A surface N atom (bonded to 3 Al, and to Si of the adsorbate; 0.2 Å above the adsorbate-free surface's top heavy atom) beside reacted SiMe3(NHSiMe3) (split into C5H16NSi2 (on Al and N) and CH3 (on Al)) on pristine AlN(10-10) (coverage 0.59 × 10¹⁴ cm⁻²) was studied in r²SCAN+rVV10 (remark: other products may be lower), where its shortest N–Al bond equals 1.94 Å, its distance from N to its farthest bonded Al neighbor equals 1.99 Å and its length of the N-Si bond to the adsorbed species equals 1.75 Å.